Computed values

fluorinated monoclinic HfO2(-111), with 18.3 F per nm², reaction Hf* + 4 F* + H(Me2amd)(g) → Hf vacancy + HfF3(Me2amd)(g) + HF(g) (Me2amd = N,N'-dimethylacetamidinate) at a top Hf atom (originally bonded to already come out onto the surface, 6.3 Å from its site, and has 6 F), in a rebuilt form of the surface, 1.31 nm² cell
functional: r²SCAN+rVV10
remark: this method missed its lab check on which materials etch; the surface has many rebuilt forms, and lower ones may exist; the surface is metastable, as it has a lower form
overall reaction energy per atom removed: 3.05 eV

wurtzite GaN (P63mc), Si on N's site, charge 0, spin 1/2, about C1 symmetry, nucleus: Ga with 4 N at 1.93 to 1.95 Å, 4.99 Å from the atom with the most spin
functional: HSE06
quadrupole coupling eQVzz/h of ⁶⁹Ga: -7.00 MHz
field-gradient asymmetry η: 0.53
net spin on the atom (in its Voronoi cell): 0.007 electrons
net s spin on the atom (in its PAW sphere): 0.001 electrons
net p spin on the atom (in its PAW sphere): 0.004 electrons
net d spin on the atom (in its PAW sphere): 0.003 electrons

ZrO₂, polar orthorhombic Pca21 structure, O sublattice 1.56% vacant with no charge compensation, (001) film at 0% biaxial strain, Zr32O63 cell
functional: r2SCAN
remark: not checked against measurements
mean static permittivity (at fixed strain): 25.8
static permittivity normal to the film (at fixed strain): 27.6
mean optical permittivity: 5.25
static permittivity along the long axis a (at fixed strain): 22.0
static permittivity along b (at fixed strain): 27.8
static permittivity along the polar axis c (at fixed strain): 27.6

α-cristobalite SiO₂(101) surface with 4.9 single silanol groups per nm², O atom (in C2F3O2; bonded to C, and to Si of the surface) of the adsorbed product of the step OH* + CF3COOH → O2CCF3* + H2O, coverage 0.61 per nm²
functional: PBEsol ΔSCF on r²SCAN+rVV10 geometries
remark: its lab check passed, but had no case like this; the product may have lower forms
core-level O 1s binding energy (from the vacuum level of the adsorbate-free surface, calibrated to one measured line): 539.51 eV
core-level O 1s binding-energy shift (relative to the substrate's own line): 1.57 eV

amorphous InGaZnO₄, 13 O atoms (those within 4 Å of the defect) at an O vacancy holding one H (charge +1; as H on metal; the missing O was bonded to 2 Ga and 1 Zn; nearest metals Ga at 1.9 Å, Zn at 2.4 Å, Ga at 2.9 Å, Ga at 3.0 Å and In at 3.5 Å)
functional: r2SCAN
remark: not checked against measurements; a learned potential made the glass; without the cell's charged background, about 0.2 eV higher per unit of positive charge
mean initial-state O 1s binding-energy shift (relative to the same atoms without the defect): 0.07 eV

5-layer stack of BN in Ab Bc Ca Ac Ca stacking, sites lettered from the bottom, anions in capitals
functional: rev-vdW-DF2 with spin-orbit coupling
remark: not checked against measurements
valence band maximum relative to the vacuum above (at K): -5.758 eV
share of the valence band maximum on layer 1 from the bottom: 100 %
share of the valence band maximum on layer 2 from the bottom: 0.00 %
share of the valence band maximum on layer 3 from the bottom: 0.00 %
share of the valence band maximum on layer 4 from the bottom: 0.00 %
share of the valence band maximum on layer 5 from the bottom: 0.00 %

surface reaction CH₃CHNHCH₃_ads → CH₃CNHCH₃_ads + H_ads on single-crystal Ir(111)
functional: optB88-vdW//rev-vdW-DF2
remark: not checked against measurements
reaction energy (each species adsorbed separately): -0.16 eV

hydroxylated m-ZrO₂(1̄11) surface (4.5 bridging OH/nm²), HfCl4 adsorbed on a full inhibitor layer of bis(dimethylamino)dimethylsilane (bound by SiMe2(NMe2)2 + H* → SiC4H12N* + C2H7N; 2.3 per nm²), less one molecule per cell,, 1.33 nm² cell
functional: transition-state theory on r²SCAN+rVV10
remark: not checked against measurements; with estimated vibrations
Arrhenius activation energy of molecular desorption (250 °C): 3.18 eV
log10 of the prefactor of molecular desorption in s⁻¹ (250 °C): 17.3
log10 of the rate constant of molecular desorption in s⁻¹ (150 °C): -20.6
log10 of the rate constant of molecular desorption in s⁻¹ (250 °C): -13.3
log10 of the rate constant of molecular desorption in s⁻¹ (350 °C): -8.4

Dy-doped polar orthorhombic ZrO₂ (Pca2₁) with Dy on 6.25% of cation sites and charge-compensating vacancies on 1.56% of O sites, stress-free, one quasi-random Zr30Dy2O63 cell, single domain, axis 1 the long one and 3 along the polarization as counted from fluorite
functional: LDA
remark: not checked against measurements
elastic constant C11: 380 GPa
elastic constant C22: 380 GPa
elastic constant C33: 368 GPa
elastic constant C23: 132 GPa
elastic constant C13: 130 GPa
elastic constant C12: 163 GPa

amorphous Ga₂O₃, Ga atom (bonded to 5 O at 1.88 to 1.97 Å), defect-free, quenched sample 2
functional: HSE06 on r²SCAN geometries
remark: such values missed their lab check; a learned potential made the glass
quadrupole coupling C_Q of ⁷¹Ga: 21.4 MHz

unimolecular dissociation pathway Bi(NH₂)₃⁻ → NH₂⁻ + Bi(NH₂)₂ in vacuum
functional: ωB97M-V//ωB97X-D3(BJ)
remark: not checked against measurements; the ion is at best metastable; a dipole-bound anion wouldn't show in this basis
dissociation energy at 0 K: 1.78 eV

the gas-phase dissociation ZrCl(NH2) → Zr(NH2) + Cl
functional: B2GP-PLYP-D3(BJ)//ωB97X-D3(BJ)
remark: not checked against measurements; a ground state's spin is unsure; spin-contaminated
bond dissociation energy at 0 K: 5.23 eV

Al substituting for Ru at the asymmetric 52.2° grain boundary (3 -4 0)/(2 -11 10) (Σ75) in CsCl-type RuAl, lowest arrangement found, 1.5 antisite atoms per nm²
functional: PBEsol
remark: not checked against measurements
segregation energy from a substitutional site in bulk RuAl (negative if bound) (mean per antisite atom): -1.24 eV

the gas-phase reaction BCl2(OEt) → BHCl2 + MeCHO
functional: transition-state theory on ωB97M(2)//PBE0-D3(BJ)
remark: not checked against measurements
log10 of the high-pressure rate constant in s⁻¹ (200 °C): -13.5
log10 of the high-pressure rate constant in s⁻¹ (300 °C): -8.8
log10 of the high-pressure rate constant in s⁻¹ (400 °C): -5.5

reaction in water in which H₂SO₅ oxidizes the Si–C bond of Si(OH)₃-CH₃ (a molecular model of an organosilicate low-k material), 3 further explicit waters, etchant at 1 mol/L, its parts already together, multistep oxidation
functional: ωB97M-V/SMD//B3LYP-D4
remark: this method missed its lab check; probably too high, as this functional overestimates saddles with a long O-O bond
Gibbs energy of the second transition state relative to the separated reactants (C-O forms, Si-C breaks, O-O breaks and 2 H transfers, 25 °C): 162.0 kJ/mol

elementary step CH₂NH* → CH₂N* + H* at the Hf/N-terminated (100) surface of HfN
functional: r²SCAN+rVV10//rev-vdW-DF2
remark: the same calculation in rev-vdW-DF2 missed its lab check; the program warned about an electronic state
activation barrier from the adsorbed reactant: 1.63 eV
energy of the transition state relative to the gas-phase reactant: -0.82 eV

gaseous Hf(NEtMe)2, name: bis(ethylmethylamido)hafnium
functional: ωB97X-D3(BJ)
zero-point energy: 6.025 eV

amorphous Si3N4 with 4.3 NH2 and 4.3 NH per nm², reaction N-H* + Hf(NO3)4 → N-Hf(NO3)3* + HNO3 at a full inhibitor layer of acetic acid (bound by AcOH + NH2* → C2H3O2* + NH3; 4.3 per nm²), less one molecule per cell,, 1.16 nm² cell
functional: rev-vdW-DF2//r²SCAN+rVV10
remark: not checked against measurements; its edge-sharing tetrahedra may be unusually reactive; one patch of a glass that a learned potential made; the slab has a lower form
transition-state energy (relative to the separated reactants): 0.20 eV
activation barrier (from the adsorbed state): 1.27 eV
shift of the transition-state energy by the inhibitor (inhibited less uninhibited surface, each at its best site): 0.76 eV
reaction energy (from the separated reactants to the adsorbed products): -0.59 eV
reaction energy (from the separated reactants to the separated products): -0.10 eV

gaseous AlMe(NH2)2, name: diamido(methyl)aluminium
functional: PBE0-D3(BJ)//ωB97X-D3(BJ)
remark: not checked against measurements
adiabatic ionization energy: 8.72 eV

reaction Al(Me-amd)* → Al* + Me-amd* on Al/Ir-terminated IrAl(110), Me-amd: N,N'-dimethylacetamidinate
functional: rev-vdW-DF2
remark: this method missed its lab check; the saddle has no imaginary mode on a rigid slab; DFT didn't follow the whole path
activation barrier from the adsorbed reactant: 1.30 eV

gas-phase protolysis Cu(hfac)(vtms) + HCl → Cu(vtms)Cl + Hhfac, Hhfac: hexafluoroacetylacetone (enol), hfac: hexafluoroacetylacetonate, vtms: vinyltrimethylsilane, SiC5H12
functional: transition-state theory with Eckart tunneling on PW6B95-D3(BJ)//ωB97X-D3(BJ)
remark: the same calculation in ωB97M-V missed its lab check on rates
log10 of the rate constant in cm³ molecule⁻¹ s⁻¹ (100 °C, high-pressure limit): -14.6
log10 of the rate constant in cm³ molecule⁻¹ s⁻¹ (200 °C, high-pressure limit): -14.5
log10 of the rate constant in cm³ molecule⁻¹ s⁻¹ (300 °C, high-pressure limit): -14.4
log10 of the rate constant in cm³ molecule⁻¹ s⁻¹ (400 °C, high-pressure limit): -14.3

solid Sn(tBu)Cl3, molecular crystal, space group P21/m, 2 formula units per primitive cell
functional: rev-vdW-DF2
density: 2.098 g/cm³
lattice constant along the unique axis: 10.060 Å
lowest optical phonon wavenumber at Γ: 29 cm-1

Mo (Im-3m), In on Mo's site
functional: r2SCAN
relaxation volume (216-site supercell): 4.0 Å³
distance from the defect atom to the nearest Mo atom: 2.81 Å
Bader charge of the In defect atom: -0.07 e

clean GaAs(001)-c(4×4)β, neutral Bi atom on As's site, 1.28 nm² cell
functional: r²SCAN+rVV10
remark: this method missed its lab check
segregation energy from the eighth atomic layer to the top atomic layer (negative if favourable): -1.5 eV
segregation energy from the eighth atomic layer to the second atomic layer (a fourfold site next to two anions) (negative if favourable): -0.65 eV
segregation energy from the eighth atomic layer to the second atomic layer (a threefold site next to one anion) (negative if favourable): -1.03 eV
segregation energy from the eighth atomic layer to the fourth atomic layer (negative if favourable): -0.28 eV
segregation energy from the eighth atomic layer to the sixth atomic layer (negative if favourable): 0.04 eV

the gas-phase reaction TeCl(OtBu) → TeCl + OtBu
functional: a collision-limit estimate on PBE0-D3(BJ)
remark: not checked against measurements; spin-orbit coupling is treated only roughly
log10 of an upper bound on the high-pressure rate constant in s⁻¹ (200 °C): -5.4
log10 of an upper bound on the high-pressure rate constant in s⁻¹ (300 °C): -1.2
log10 of an upper bound on the high-pressure rate constant in s⁻¹ (400 °C): 1.7

bare Pt(111) surface, one impact of a neutral 6.8 eV Xe atom, incident at 30° from the normal, on a line that passes 0.39 Å from Pt at the top and 0.99 Å from Pt 2.3 Å below the top, slab at 0 K, at the moment of the greatest force on the projectile
functional: RPBE on r²SCAN geometries
remark: not checked against measurements; one trajectory, not a mean
potential energy (relative to the slab at rest and the projectile far away): 5.13 eV

the aqueous cleavage of the Si-O bond of Si(OSiH3)(OH)F-OSiH3 (a cluster model of SiO2) by OH⁻, 3 further explicit waters, etchant at 1 mol/L, associative path
functional: r²SCAN-D4/SMD//B3LYP-D4
remark: this method missed its lab check; the change with temperature is unreliable
log10 of the Eyring rate per bond in s⁻¹ (80 °C, 1 mol/L of etchant): 4.7

a shorted capacitor of polar (Pca21) Hf0.5Zr0.5O2 (001) between W(110) electrodes, 8 cation planes thick, ordered alloy, bcc W strained to fit the film, abrupt single-domain model, polarization counted from cubic fluorite
functional: LDA on r²SCAN+rVV10 geometries
remark: not checked against measurements
out-of-plane electric field in the film (negative if it opposes the polarization): 1.3 MV/cm

film of SiO₂ on (001) Si₀.₇₅Ge₀.₂₅ fully strained to Si, Si atom (bonded to 4 O at 1.61 to 1.62 Å; 5.9 Å into the amorphous SiO2 from the interface) in a stack
functional: r²SCAN ΔSCF on HSE06 geometries
remark: atoms' shifts narrowly missed their lab check; one small model of the interface; the alloy is an ordered stand-in; the frozen core made Si's shifts 12% too large in test molecules; includes this model's interface dipole
core-level Si 2p binding-energy shift (relative to the mean line inside the Si0.75Ge0.25): 4.26 eV

a free-standing (001) film of 12 cation layers cut from polar orthorhombic (Pca21) Hf0.5Zr0.5O2, polar axis c, Hf and Zr in alternate planes, 1×2 cell, with 1 × (O²⁻ added on the positive face and O²⁻ taken off on the negative face) per 53 Å² cell
functional: one-shot HSE06 on r²SCAN+rVV10 orbitals and geometries
remark: not checked against measurements; the k-mesh can miss a band edge
electron affinity (from the bulk band edge, polarization's positive face): 2.50 eV
electron affinity (from the bulk band edge, polarization's negative face): 2.67 eV

free pair of neutral oxygen and strontium atoms, lowest electronic state found, head-on collision, by centre-of-mass energy
functional: scalar-relativistic MP2
remark: not checked against measurements
distance of closest approach (at 1 eV): 1.430 Å
distance of closest approach (at 3 eV): 1.373 Å
distance of closest approach (at 10 eV): 1.241 Å
distance of closest approach (at 30 eV): 1.061 Å
distance of closest approach (at 100 eV): 0.845 Å
distance of closest approach (at 300 eV): 0.643 Å

silicon (space group Fd-3m) with a substitutional boron concentration of 1.5×10²¹ atoms/cm³ (3.12 at.%), periodic array of neutral dopants, at the undoped r2SCAN lattice, no spin-orbit coupling
functional: TASK on r²SCAN geometries
remark: not checked against measurements
Fermi level below the valence band edge (undoped host with as many holes in jellium): 0.444 eV